Q: What does transition-state theory on HSE06//r²SCAN+rVV10 with r²SCAN+rVV10's prefactor give for a lone F adatom on bare wurtzite ZnO(10-10) (remark: the same calculation in r2SCAN+rVV10 missed its lab check on barriers; the program warned about an electronic state)?
A: The rate per path of hopping in the second easiest direction (25 °C) is 3.7e-09 s⁻¹, the rate per path of hopping in the second easiest direction (100 °C) is 6.9e-05 s⁻¹, the rate per path of hopping in the second easiest direction (250 °C) is 5.1 s⁻¹ and the rate per path of hopping in the second easiest direction (400 °C) is 2600 s⁻¹.

Task: estimate the transition-state theory on PBEsol with r²SCAN+rVV10's prefactor result for an isolated titanium adatom on the (110) surface of copper subjected to 3% tensile biaxial strain (remark: not checked against measurements; the adatom is metastable, as it's lower once it enters or rearranges the surface).
Answer: rate per path of hopping in the second easiest direction (25 °C) 3.6e-13 s⁻¹, rate per path of hopping in the second easiest direction (100 °C) 3.7e-08 s⁻¹, rate per path of hopping in the second easiest direction (250 °C) 0.019 s⁻¹ and rate per path of hopping in the second easiest direction (400 °C) 28 s⁻¹